Calculated properties

Task: estimate the r²SCAN result for F7Li9P2Zn2 (Imm2).
Answer: enthalpy of formation -2.36 eV/atom

Task: estimate the HSE06+D3 result for GaH6N (P21/m).
Answer: enthalpy of formation -0.17 eV/atom

Q: What does r²SCAN+rVV10 give for Ag2BiI5 (silver bismuth iodide) (I4/m)?
A: The enthalpy of formation is -0.34 eV/atom.

Q: What does HSE06 give for AlClCuSb (Pmm2)?
A: The enthalpy of formation is -0.26 eV/atom.

Task: estimate the r²SCAN result for BeZrO3 (beryllium zirconium oxide) (R-3c).
Answer: enthalpy of formation -3.29 eV/atom

Task: estimate the HSE06+D3 result for IInSe (Pnma).
Answer: enthalpy of formation -0.60 eV/atom

Task: estimate the PBE result for BaBiSe (barium bismuth selenide) (P4/nmm).
Answer: enthalpy of formation -1.12 eV/atom

Q: What does r²SCAN give for YCoNi2B2 (Cmmm)?
A: The enthalpy of formation is -0.46 eV/atom.